{"formula": "Ta3Cu4", "sg": "I4/mmm", "xc": "SCAN", "density of states within about 0.2 eV of the Fermi energy [states/eV per atom]": 0.688}
{"formula": "monoclinic Zn4CuAg", "sg": "C2/m", "xc": "DFT-HSE06", "remark": "doubtful: it relaxed to a cell whose proportions differ from the given one's by over 8%", "density of states within about 0.2 eV of the Fermi energy [states/eV per atom]": 0.186}
{"formula": "monoclinic GaInNAs", "sg": "Cm", "xc": "r2SCAN+D3(BJ)", "density of states within about 0.2 eV of the Fermi energy [states/eV per atom]": 0.057}
{"formula": "PbRhO3", "sg": "P63/mmc", "xc": "DFT-PBEsol", "density of states within about 0.2 eV of the Fermi energy [states/eV per atom]": 0.554}
{"formula": "orthorhombic Pd4TiMg", "sg": "Cmmm", "xc": "DFT-r2SCAN", "density of states within about 0.2 eV of the Fermi energy [states/eV per atom]": 0.562}
{"formula": "cubic PdPtNi6", "sg": "Fm-3m", "xc": "DFT-PBEsol", "density of states within about 0.2 eV of the Fermi energy [states/eV per atom]": 1.588, "spin polarization near the Fermi level [%]": -75.46, "maximum site-projected spin moment [Bohr magnetons]": 0.713}
{"formula": "monoclinic NiCoSi2", "sg": "P2_1", "case": "+3.6% biaxial strain in (010), no Poisson relaxation", "xc": "DFT-r2SCAN", "remark": "doubtful: the average over energy may be far from the value at the Fermi level itself, and can even change the other way", "density of states within about 0.2 eV of the Fermi energy [states/eV per atom]": 0.414}
{"formula": "tetragonal Zn2WZr5", "sg": "I4/mmm", "case": "-1% (110) biaxial strain", "xc": "DFT-r2SCAN", "density of states within about 0.2 eV of the Fermi energy [states/eV per atom]": 1.059, "total energy per atom referenced to zero strain [meV/atom]": -0.015, "average in-plane normal stress (+ tensile, − compressive) [GPa]": -0.131}
{"formula": "rhombohedral Al2V5C3", "sg": "R-3m", "case": "[1-100], [11-20] shear strain component = +1.5%", "xc": "DFT-r2SCAN", "density of states within about 0.2 eV of the Fermi energy [states/eV per atom]": 0.502, "total energy per atom referenced to zero strain [meV/atom]": 1.214, "shearing stress (τ) [GPa]": 2.288}
{"formula": "monoclinic ZnMgSSe", "sg": "P2/m", "case": "at 9 gigapascals", "xc": "DFT-PBEsol", "density of states within about 0.2 eV of the Fermi energy [states/eV per atom]": 0.158}
{"formula": "hexagonal Al3Pt2", "sg": "P6_3/mmc", "xc": "r2SCAN-L", "density of states within about 0.2 eV of the Fermi energy [states/eV per atom]": 0.415}
{"formula": "rhombohedral BiBaSeS", "sg": "R3m", "case": "with the lattice vectors of CaBiSeS", "xc": "DFT-PBEsol", "density of states within about 0.2 eV of the Fermi energy [states/eV per atom]": 0.516, "average band velocity magnitude at E_F [10⁵ m/s]": 4.518}